trigonal VPt3Se2Te6 (P3m1, trigonal); DFT-LDA; DOS within ~0.4 eV of E_F: 0.556 states/eV per atom; maximum site-projected spin moment: 0.000 μ_B
tetragonal zirconium silicon telluride (ZrSiTe) (P4/nmm, tetragonal); HSEsol; DOS within ~0.4 eV of E_F: 0.182 states/eV per atom
Pd2PtTe6 (R-3); DFT-LDA; DOS within ~0.4 eV of E_F: 0.467 states/eV per atom; E_mix (ref. PdTe2 and PtTe2, both P-3m1): 2.073 meV atom⁻¹
rhombohedral AgPt3PdSr (R3m, rhombohedral); HSE06 hybrid DFT; DOS within ~0.4 eV of E_F: 0.426 states/eV per atom; highest Gamma-point phonon wavenumber of the calculated cell: 234.8 cm-1; E_mix (ref. SrPd4Ag and SrPt4Ag, both F-43m): 1.268 meV atom⁻¹